{"compound": "platinum", "space_group": "Fm-3m, #225", "system": "Pt-site Ni impurity at the 60° dislocation (b = 1/2⟨110⟩), Burgers vector 1/2⟨110⟩, line along ⟨110⟩, glide plane (111), one defect per 8.3 Å of line", "method": "PBEsol", "Ni nearest-neighbour distance in bulk [Å]": 2.73, "Löwdin charge of Ni in the bulk [e]": 0.40, "Hirshfeld magnetic moment of Ni in the bulk [μ_B]": 0.61}
{"compound": "Si", "space_group": "Fd-3m", "system": "interstitial Ni at the Frank partial of vacancy type, Burgers vector 1/3⟨111⟩, line along ⟨110⟩, fault plane (111), core structure: 5/7 ring, with every atom fourfold, one defect per 15.4 Å of line", "method": "r2SCAN", "dNN(Ni), bulk, q = 0 [Å]": 2.29, "Löwdin atomic charge on Ni in the bulk (q = 0) [e]": 0.51, "bulk defect relaxation volume (q = 0) [Å^3]": 4.3}
{"compound": "interstitial Ni atom in hydrogenated amorphous silicon containing 10 at.% hydrogen", "system": "charge -1, mean over cells' lowest sites", "method": "r2SCAN", "remark": "this method missed its lab check; a learned potential made the glass", "d_min(Ni–X), X = any neighbouring atom [Å]": 2.01}
{"compound": "GaP", "space_group": "F-43m", "system": "interstitial Ni at the Ga core of the perfect 60° dislocation, Burgers vector 1/2⟨110⟩, line along ⟨110⟩, glide plane (111), core structure: glide set, with a 5/7 ring and a single period, one defect per 15.4 Å of line", "method": "r2SCAN", "dNN(Ni) at the dislocation core, q = 0 [Å]": 2.36, "Löwdin atomic charge of Ni at the dislocation core (defect charge state 0) [e]": 0.57, "lowest-energy site to core center distance (q = 0) [Å]": 1.3, "Voronoi excess volume, before segregation, of its most favourable core site at charge 0 [%]": 10.8}